Calculations on Sr₂Ag₄Zn₃Al [P4̄m2, tetragonal] with r2SCAN meta-GGA yield a free-carrier plasma frequency of 5.00 eV, an rms Fermi velocity ⟨v_F²⟩^(1/2) of 6.99 ×10⁵ m/s, a product of electrical resistivity ρ and carrier mean free path λ of 14.7 ×10⁻¹⁶ Ω m², a smallest principal plasma frequency of 4.17 eV, a maximum plasma frequency of 5.37 eV and a ρλ product along the best axis of 12.4 ×10⁻¹⁶ Ω m². Calculations on ZrTa₂Al [P4mm, tetragonal] with r2SCAN meta-GGA yield a free-carrier plasma frequency of 4.15 eV, an rms Fermi velocity ⟨v_F²⟩^(1/2) of 4.21 ×10⁵ m/s, a product of electrical resistivity ρ and carrier mean free path λ of 12.5 ×10⁻¹⁶ Ω m², a smallest principal plasma frequency of 3.45 eV, a maximum plasma frequency of 4.46 eV and a ρλ product along the best axis of 11.1 ×10⁻¹⁶ Ω m². With r2SCAN+rVV10, we obtain for BiSb₇ [Pm, monoclinic] a free-carrier plasma frequency of 1.57 eV, an rms Fermi velocity ⟨v_F²⟩^(1/2) of 6.64 ×10⁵ m/s, a product of electrical resistivity ρ and carrier mean free path λ of 141 ×10⁻¹⁶ Ω m², a smallest principal plasma frequency of 1.55 eV, a maximum plasma frequency of 1.59 eV and a ρλ product along the best axis of 130 ×10⁻¹⁶ Ω m². Calculations on La3NiN [Pnma] with r2SCAN meta-GGA yield a free-carrier plasma frequency of 2.11 eV, an rms Fermi velocity ⟨v_F²⟩^(1/2) of 2.37 ×10⁵ m/s, a product of electrical resistivity ρ and carrier mean free path λ of 27.8 ×10⁻¹⁶ Ω m², a smallest principal plasma frequency of 1.74 eV, a maximum plasma frequency of 2.30 eV and a ρλ product along the best axis of 23.4 ×10⁻¹⁶ Ω m².